DFT results

With DFT (r2SCAN), we obtain for Ca2ScRuO6 (space group P2_1/c, no. 14) a total magnetic moment per atom of 0.00 μB per atom.
Calculations on Ta2Sb2S7 (space group Imm2) with r²SCAN+rVV10 yield an elastic modulus c11 of 124 GPa, an elastic modulus c12 of 23.7 GPa, an elastic modulus c13 of 15.7 GPa, an elastic modulus c22 of 94.2 GPa, an elastic modulus c23 of 8.7 GPa and an elastic modulus c33 of 14.7 GPa.
With DFT (r2SCAN), we obtain for Cu5Au2Ga (space group I4/mmm, no. 139) a Cu 3d partial density of states at the Fermi level per eV per Cu atom of 0.11, an Au 5d partial density of states at the Fermi level per eV per Au atom of 0.088, a Ga 4s partial density of states at the Fermi level per eV per Ga atom of 0.10 and a Ga 4p partial density of states at the Fermi level per eV per Ga atom of 0.47.
With r²SCAN+U, we obtain for suzukiite (BaVSi2O7) an elastic shear modulus of 55.0 GPa, a modulus of elasticity of 140 GPa, a Poisson coefficient of 0.27, a crystal density of 4.07 g cm⁻³, a bulk modulus B of 94.1 GPa and an A^U of 1.2. In the lab, BaVSi2O7 (suzukiite) shows a density of 4 g/cm³.
With r²SCAN+rVV10, we obtain for C8H12Cl2CuN6 (space group P21/c) a site-projected magnetic moment of Cu of 0.63 μ_B and a site-projected magnetic moment of Cl of 0.09 μ_B.
With DFT (r2SCAN), we obtain for HfZrTiIn (space group P4/nmm, no. 129) an ωp of 2.52 eV, a root-mean-square Fermi velocity of 2.25 ×10⁵ m/s, an electrical resistivity times electron MFP of 19.5 ×10⁻¹⁶ Ω m², a minimum plasma energy ħω_p of 1.41 eV, a largest intraband plasma frequency of 2.92 eV and a figure of merit ρλ along the optimal transport axis of 14.7 ×10⁻¹⁶ Ω m².
Calculations on ordered BaSe1.5S0.5 (space group P1, no. 1) with r²SCAN+rVV10 yield an average QTAIM atomic volume of Ba of 27.6 Å3, an average QTAIM atomic volume of Se of 35.0 Å3 and an average QTAIM atomic volume of S of 32.3 Å3.
Calculations on TiVMo6 (space group P4/mmm, no. 123) with DFT (r2SCAN) yield a number of electrons in occupied 3d states per Ti atom of 2.8, a mean energy of the filled titanium 3d states measured from the Fermi level of -1.67 eV, a number of electrons in occupied 3d states per V atom of 3.8, a mean energy of the filled vanadium 3d states measured from the Fermi level of -1.66 eV, a number of electrons in occupied 4d states per Mo atom of 5.2 and a mean energy of the filled molybdenum 4d states measured from the Fermi level of -2.42 eV.
Calculations on K3TcO3 (space group Cmcm) with DFT (r2SCAN) yield a conduction-band density-of-states effective mass of 9.4 m_0, a Nc at 300 K of 7.3e+20 per cm³, an energy offset of the next same-spin conduction band of 0.13 eV, a mh* of 33 m_0, a hole DOS effective mass of 18 m_0 and an effective density of states for holes at T = 300 K of 1.9e+21 per cm³.
Calculations on Ba4Bi3FeO12 (space group Im-3m, no. 229) with r²SCAN+U yield an elastic modulus c11 of 232 GPa, an elastic modulus c12 of 78.1 GPa and an elastic modulus c44 of 70.4 GPa.
Calculations on Ba3Al2Ge2 (space group C2/m, no. 12) with DFT (r2SCAN) yield an ωp of 2.15 eV, a root-mean-square Fermi velocity of 3.49 ×10⁵ m/s, an electrical resistivity times electron MFP of 38.9 ×10⁻¹⁶ Ω m², a minimum plasma energy ħω_p of 1.50 eV, a largest intraband plasma frequency of 2.42 eV and a figure of merit ρλ along the optimal transport axis of 31.0 ×10⁻¹⁶ Ω m².
Calculations on PrBi2O4Cl (space group P4/mmm, no. 123) with hybrid DFT (HSE06) (remark: 4f levels left out) yield a calculated minimum direct band gap of 2.70 eV, a bandgap calculated with spin–orbit coupling (SOC) of 2.08 eV and a calculated lowest direct bandgap including spin-orbit interaction of 2.57 eV.
Calculations on SrCa2As2 (space group P-3m1) with r²SCAN+rVV10 yield a valence-band hole effective mass within the ab plane of 2.8 m_0 and a hole effective mass along the c axis of 0.39 m_0.
Calculations on RbMn(CN)3 (space group P21/c) with r²SCAN shifted to the HSE06 gap yield a real part of the refractive index at 589 nm with the electric field 7° off the a axis of 2.10, a refractive index along the b axis at 589 nm of 2.15 and an index of refraction at 589 nm almost perpendicular to the ab-plane of 2.28.
With DFT (r2SCAN), we obtain for the 151Eu Mössbauer spectrum of Eu3WO6(BO3) (space group P6_3, no. 173) a Eu Mössbauer isomer shift with respect to EuF3 of 0.9 mm/s.
With r²SCAN+rVV10, we obtain for AgTe2Se (space group R3m) an imaginary part of the dielectric constant due to interband transitions at 0.5 eV of 11, an imaginary part of the dielectric constant due to interband transitions at 0.75 eV of 32, an imaginary part of the dielectric constant due to interband transitions at 1 eV of 80, an imaginary part of the dielectric constant due to interband transitions at 1.25 eV of 82, an imaginary part of the dielectric constant due to interband transitions at 1.5 eV of 58 and an imaginary part of the dielectric constant due to interband transitions at 2 eV of 21.
Calculations on LiMg2Ir (space group Fm-3m, no. 225) with DFT (r2SCAN) yield an imaginary part of the dielectric constant due to interband transitions at 3 eV of 9.2 and an imaginary part of the dielectric constant due to interband transitions at 5 eV of 2.1.
Calculations on Au4Ga (space group Cmmm) with DFT (r2SCAN) yield a L* of 91, a colour parameter a* of 0.00, a CIELAB b* (+ yellow, − blue) of 13 and a colour coordinate C* (CIELAB) of 13.
Calculations on SrPb2CdF8 (space group Pmmm, no. 47) with DFT (r2SCAN) yield a convex hull distance ΔE_hull of 13 meV per atom, a cohesive energy per atom of 4.24 eV per atom, a crystal density of 6.68 g cm⁻³ and a formation enthalpy with spin-orbit coupling of -2.886 eV per atom.
With DFT (r2SCAN), we obtain for Sc5CuGa4 (space group P4/mmm, no. 123) (remark: metallic, and in good metals electrons carry most of the heat) a B/G of 2.17, a P-wave velocity VP of 5.20 km/s, a transverse speed of sound of 2.78 km/s, a Debye-averaged speed of sound of 3.11 km/s, a Debye temp. of 351 K and an amorphous limit of the lattice thermal conductivity of 0.86 W/m·K.
Calculations on C16H11AgN4O3 (space group P-1, no. 2) with hybrid DFT (HSE06) yield a calculated energy gap of 2.41 eV.
With r²SCAN+SOC, we obtain for K2RaSnPo4 (space group I-42m, no. 121) a magnitude of the valence-band spin splitting of 3 meV, a spin-splitting coefficient αVB of 0.18 eV Å, a conduction band spin-splitting energy of 1 meV and a linear spin-splitting coefficient of the conduction band of 0.08 eV Å.
Calculations on Hf2ZrNiPd3As4 (space group Pm) with DFT (r2SCAN) yield a number of electrons in occupied 5d states per Hf atom of 3.1, a mean energy of the filled hafnium 5d states measured from the Fermi level of -3.27 eV, a number of electrons in occupied 4d states per Zr atom of 3.0, a mean energy of the filled zirconium 4d states measured from the Fermi level of -3.04 eV, a number of electrons in occupied 3d states per Ni atom of 8.9 and a mean energy of the filled nickel 3d states measured from the Fermi level of -2.06 eV.
Calculations on CaNiCuSi2 (space group I-4m2, no. 119) with DFT (r2SCAN) yield an imaginary part of the dielectric constant due to interband transitions at 0.5 eV of 42, an imaginary part of the dielectric constant due to interband transitions at 0.75 eV of 23, an imaginary part of the dielectric constant due to interband transitions at 1 eV of 24, an imaginary part of the dielectric constant due to interband transitions at 1.25 eV of 15, an imaginary part of the dielectric constant due to interband transitions at 1.5 eV of 12 and an imaginary part of the dielectric constant due to interband transitions at 2 eV of 6.7.